Calculated properties

Formula	Space group	Case	Theory	Remark	Result	experiment
half-Heusler titanium cobalt antimonide	-	[110] axis strained uniaxially by -1.2%	PBE0	-	calculated direct band gap 3.182 eV	-
Zr4SSe6Te	P3m1	-1% biaxial strain in the (0001) plane	GFN1-xTB (tight binding)	doubtful: it relaxed to a cell whose proportions differ from the given one's by over 8%	calculated energy gap 0.04 eV	-
Ba2CuWSe6	I4/m	-	AM05	doubtful: it includes the strain energy of another functional's geometry	ΔEf -0.82 eV atom⁻¹	-
perovskite potassium trifluoronickelate	-	-	PBEsol	not the ground state	ρ_calc 4.015 g/cc; mean NN distance 2.166 angstrom; lattice constant a 4.000 angstrom; average distance from the Ni site to its 6 nearest neighbors 2.000 angstrom	density = 3.978 g/cm³ (perovskite, 298 K, X-ray density, X-ray powder diffraction), a = 4.002 Å (perovskite, 78 K, cubic or pseudocubic cell)
Ga4W	Immm	-	MACE-MPA-0 (machine-learned potential)	doubtful: it relaxed to a cell whose proportions differ from the given one's by over 8%	softest optical mode frequency at q = 0 (negative if unstable) -45.70 1/cm	-
CdSnPbSe3	I4mm	at a pressure of 2 GPa	PBEsol	-	lattice constant a 4.160 angstrom; lattice parameter c 17.38 angstrom; ρ_calc 7.458 g/cc; mean NN distance 2.787 angstrom; minimum distance from Cd to its nearest neighbors 2.734 angstrom; first-shell Cd bond distance (max.) 2.942 angstrom	-
δ1-molybdenum mononitride	-	-	LDA+SOC	-	calculated energy gap 0.00 eV	MoN (hexagonal, ordered, P63mc): band gap = 0 eV (a metal, no gap)
AlZn2Pt3	P4/mmm	-	PET-OMat-S (machine-learned potential)	without LO-TO splitting	ω_max(Γ) 336 1/cm	-